DFT results

Pb1 S4 Sr3 (P4/mmm, #123), cell parameters taken from Sr3CaS4 by PET-OMat-S+D3(BJ) (machine-learned potential) => Voigt–Reuss–Hill shear modulus 34.29 GPa, Hill Young's modulus EH 86.56 GPa, C11 103.7 GPa, C12 59.07 GPa, C13 17.65 GPa, C33 150.1 GPa
Pd1 Sb2 U1 (P4/nmm, #129), (001) plane strained biaxially by +3%, remaining dimensions unchanged by HSE12s => net magnetic moment μ 0.00 μB/atom